LiNiIn2 (111) surface in Fm-3m, ISPIN = 1 / r2SCAN+rVV10 / surface energy σ 1.04 J/m²
NaHf2Pd2 in I4/mmm, (001) surface / DFT (r2SCAN) / surface energy σ 0.50 J/m²
PbTe3 in I4/mcm, (001) surface / r2SCAN+rVV10 / surface energy σ 0.17 J/m²
Ba5Pd2H3 in C2/m, (010) surface / DFT (r2SCAN) / surface energy σ 0.36 J/m²
TlPb2Cl4F3 (001) surface in C2/m / r2SCAN+rVV10 / surface energy σ 0.06 J/m²
Ba3RhO (100) surface in Pnma / r2SCAN+rVV10 / surface energy σ 0.51 J/m²
copper antimony ditelluride (10-10) surface in P63mc / r2SCAN+rVV10 / surface energy σ 0.38 J/m²
La3Sn in Pm-3m, (100) surface / DFT-PBE / surface energy σ 0.78 J/m²
Ir3Ga2Sn2 in I4/mmm, (001) surface / DFT (r2SCAN) / surface energy σ 0.09 J/m²
α-Ga2O3 in R-3c, (01-15) surface / DFT (r2SCAN) / surface energy σ 1.56 J/m²
barium monosilicide (010) surface in Cmcm / DFT-PBE / surface energy σ 0.25 J/m²
Pt3P2 in Pccn, (010) surface / DFT (r2SCAN) / surface energy σ 1.09 J/m²